{"formula": "NH3(a) → NH2(a) + H(a) on the Mo(110) surface with a preadsorbed oxygen density of 10.7 atoms/nm²", "case": "1.12 nm² cell", "xc": "harmonic transition-state theory on rev-vdW-DF2", "remark": "this method missed its lab check on clean surfaces' barriers; the layer rearranges into a lower form than its reference; the layer has a lower arrangement that the search missed; the barrier may be too high, as the path starts above the reactants' lowest state", "log10 of the reverse rate constant in s⁻¹ at 300 °C, per site at unit coverages": 0.1}